Calculated properties

Compound	Symmetry	expt.	Method	Result
Bi$_2$Ag$_{37}$	P$\bar{3}$, #147	-	DFT-r2SCAN	density ρ 10.35 g/cc; formation energy ΔE$_{cp}$ relative to the most competing phases 20 meV/atom; E$_{coh}$ per atom 2.82 eV atom⁻¹; N(E$_F$) 0.26 per eV per atom
YTi36Si17N18	P-6m2	-	DFT-r2SCAN	density ρ 4.72 g/cc; E$_{coh}$ per atom 5.98 eV atom⁻¹; N(E$_F$) 0.388 per eV per atom
IrNa$_2$N	P3$_1$12, #151	-	DFT-r2SCAN	density ρ 5.94 g/cc; E$_{coh}$ per atom 3.70 eV atom⁻¹; N(E$_F$) 0.155 per eV per atom
zirconium silicon sulfide	P4/nmm, #129	density 4.91 g/cm³ (tetragonal, directly measured density)	DFT-r2SCAN	density ρ 4.90 g/cc; formation energy ΔE$_{cp}$ relative to the most competing phases -101 meV/atom; E$_{coh}$ per atom 5.79 eV atom⁻¹; N(E$_F$) 0.12 per eV per atom
Hf$_{11}$Sc$_{15}$N$_{27}$	P3m1, #156	-	r2SCAN+rVV10	density ρ 8.23 g/cc; formation energy ΔE$_{cp}$ relative to the most competing phases 43 meV/atom; E$_{coh}$ per atom 7.18 eV atom⁻¹; N(E$_F$) 0.16 per eV per atom
W$_4$B$_3$	C2/m, #12	-	DFT-r2SCAN	density ρ 15.84 g/cc; formation energy ΔE$_{cp}$ relative to the most competing phases 106 meV/atom; E$_{coh}$ per atom 7.43 eV atom⁻¹; N(E$_F$) 0.45 per eV per atom
In$_3$Ru	P4$_2$/mnm, #136	-	DFT-r2SCAN	density ρ 8.22 g/cc; E$_{coh}$ per atom 3.62 eV atom⁻¹
Ni$_2$LaSi$_2$	I4/mmm, #139	-	DFT-r2SCAN	density ρ 6.38 g/cc; formation energy ΔE$_{cp}$ relative to the most competing phases -8 meV/atom; E$_{coh}$ per atom 5.28 eV atom⁻¹; N(E$_F$) 0.71 per eV per atom